Within DFT (r2SCAN), V2RhC [R-3m] is found to have an E$_{form}$ of -0.57 eV per atom. Within DFT (r2SCAN), Ni2Al3 [I4/mmm] is found to have a volume of 12.5 Å³/atom. Rh1 Ti2 [Fd$\bar{3}$m] was studied in r2SCAN+SOC, where its near-Fermi-level density of states (DOS, window half-width ≈ 0.2 eV) equals 1.701 states/eV per atom. Ge1 O1 Ru2 [R3m] was studied in DFT (r2SCAN), where its E$_{form}$ equals -0.17 eV per atom. Within PBEsol+DMFT, Ge2 Lu1 Ni2 [Fmmm] is found to have a maximum PM-phase persistent d-shell moment of 0.071 μ_B, a largest instantaneous d-shell magnetic moment of 0.983 μ_B and a quasiparticle mass enhancement 1/Z of 1.202. Ba1 Hg1 Se2 [Amm2] (+2% uniaxial strain along [100], other dimensions held) was studied in EV93, where its average ε$_∞$ equals 6.609 and its long-wavelength refractive index n$_∞$ averaged over polarisation directions equals 2.571. Within optPBE-vdW, Hf1 O3 Sr1 [Cmcm] (+1.5% biaxial strain in the (010) plane) is found to have a volume of 14.2 Å³/atom. orthorhombic Bi$_2$SiO$_5$ [Cmc2$_1$] (-3% uniaxial strain along [100]) was studied in DFT-PBEsol, where its volume equals 13.6 Å³/atom. ZrPd2Mg [Fm-3m] was studied in PET-OMat-S (machine-learned potential), where its E$_{form}$ equals -0.70 eV per atom. Within DFT (LDA), ZrAlC2 [P4/mmm] is found to have an E$_{form}$ of -0.02 eV per atom. Ag1 B1 Pt2 [R3m] was studied in DFT-PBEsol, where its single-crystal elastic constant C44 equals 51.53 GPa, its free-carrier plasma energy averaged over all directions equals 5.343 eV, its bare in-plane plasma frequency ω$_p$,ab equals 5.134 eV, its bare c-axis plasma frequency ω$_p$,c equals 5.737 eV, its direction-averaged resistivity scaling figure of merit (ρ$_{0λ}$) equals 15.48 10⁻¹⁶ Ω m² and its (ρλ)_ab equals 15.84 10⁻¹⁶ Ω m². B1 Se1 [P$\bar{3}$m1] was studied in rev-vdW-DF2, where its volume equals 16.5 Å³/atom. Within r2SCAN+D3(BJ), Br2 Cl1 In1 [Cm] is found to have a volume of 29.9 Å³/atom. Within DFT-PBEsol, Cu1 In3 La4 [Pmm2] (-0.5% uniaxial strain along [010]) is found to have a volume of 29.5 Å³/atom. Ge4 Se6 Sn1 [C2/m] was studied in MACE-MPA-0 (machine-learned potential), where its highest phonon frequency at q = 0 for the cell used in the calculation equals 191.8 1/cm and its Sn$_5$Se$_6$–Ge$_5$Se$_6$ mixing energy (C2/m endmembers as reference) equals -3.657 meV atom⁻¹. Cd2Be4S3Se3 [P3m1] was studied in DFT (r2SCAN), where its volume equals 19.2 Å³/atom.